{"formula": "Li2Sm2Si3", "sg": "Cmcm", "xc": "r²SCAN", "remark": "4f moments left out", "magnetic moment [μB per atom]": 0.0}
{"formula": "LiVO3", "sg": "P21/c", "xc": "r²SCAN", "magnetic moment [μB per atom]": 0.0}
{"formula": "delafossite copper gallium oxide", "xc": "HSE", "magnetic moment [μB per atom]": 0.0}
{"formula": "CuZnW2O8", "sg": "P1, #1", "xc": "r²SCAN", "magnetic moment [μB per atom]": 0.0}
{"formula": "LuCuAsO", "sg": "P4/nmm, #129", "xc": "r2SCAN+rVV10", "magnetic moment [μB per atom]": 0.0}
{"formula": "Mg2In2Se5", "sg": "P-3m1, #164", "xc": "r²SCAN", "magnetic moment [μB per atom]": 0.0}
{"formula": "LaSnO", "sg": "P4/nmm, #129", "xc": "HSE", "magnetic moment [μB per atom]": 0.0}
{"formula": "Sc3Zr5N8", "sg": "R-3m, #166", "xc": "r²SCAN", "magnetic moment [μB per atom]": 0.0}
{"formula": "Si3As4", "sg": "P-43m", "xc": "r2SCANh", "magnetic moment [μB per atom]": 0.0}
{"formula": "La2W2O9", "sg": "P-1, #2", "xc": "HSE", "magnetic moment [μB per atom]": 0.0}
{"formula": "CaRuO4", "sg": "Pbcn, #60", "xc": "r²SCAN", "magnetic moment [μB per atom]": 0.0}
{"formula": "BaP2", "sg": "P2_1/c, #14", "xc": "r2SCAN+rVV10", "magnetic moment [μB per atom]": 0.0}
{"formula": "SrZnBr4", "sg": "I4_1/a, #88", "xc": "r²SCAN", "magnetic moment [μB per atom]": 0.0}
{"formula": "Cu2GaAlSe2S2", "sg": "C2, #5", "xc": "r²SCAN", "magnetic moment [μB per atom]": 0.0}
{"formula": "InN", "sg": "F-43m", "xc": "r²SCAN", "magnetic moment [μB per atom]": 0.0}
{"formula": "Cu2ZnGeSe2S2", "sg": "Pmn21", "xc": "r2SCAN+rVV10", "magnetic moment [μB per atom]": 0.0}
{"formula": "Tl2Pt2O7", "sg": "Fd-3m", "xc": "r²SCAN", "magnetic moment [μB per atom]": 0.0}
{"formula": "Y2HgO4", "sg": "C2/m", "xc": "r2SCANh", "magnetic moment [μB per atom]": 0.0}
{"formula": "Cu2CoTeO6", "sg": "I2_12_12_1, #24", "xc": "HSE", "magnetic moment [μB per atom]": 0.0}
{"formula": "WOs3", "sg": "P63/mmc", "xc": "r²SCAN", "magnetic moment [μB per atom]": 0.0}
{"formula": "TiNb5C5", "sg": "Cm, #8", "xc": "r²SCAN", "magnetic moment [μB per atom]": 0.0}
{"formula": "monoclinic zirconia", "sg": "P2_1/c, #14", "xc": "HSE", "magnetic moment [μB per atom]": 0.0}
{"formula": "ZrSb12O20", "sg": "I23, #197", "xc": "r2SCANh", "magnetic moment [μB per atom]": 0.0}
{"formula": "YInS3", "sg": "Pnma, #62", "xc": "r²SCAN", "magnetic moment [μB per atom]": 0.0}
{"formula": "Ba2RhCu", "sg": "P6_3/mmc, #194", "xc": "vdW-DF3-opt2", "magnetic moment [μB per atom]": 0.0}
{"formula": "LaSnGe", "sg": "Cmcm, #63", "xc": "r2SCAN+rVV10", "magnetic moment [μB per atom]": 0.0}
{"formula": "Sr3P4", "sg": "Fdd2, #43", "xc": "r²SCAN", "magnetic moment [μB per atom]": 0.0}
{"formula": "Sc4TaN5", "sg": "P6_3/mmc, #194", "xc": "r²SCAN", "magnetic moment [μB per atom]": 0.0}
{"formula": "K2Cu2Te5", "sg": "Cmcm", "xc": "r2SCAN+rVV10", "magnetic moment [μB per atom]": 0.0}
{"formula": "K2Th2S5", "sg": "Cmce, #64", "xc": "r2SCAN+rVV10", "magnetic moment [μB per atom]": 0.0}
{"formula": "Sn4SbTe3", "sg": "R-3m, #166", "xc": "r2SCAN+rVV10", "magnetic moment [μB per atom]": 0.0}
{"formula": "TaWO5", "sg": "C2/c, #15", "xc": "r2SCAN+U", "magnetic moment [μB per atom]": 0.0}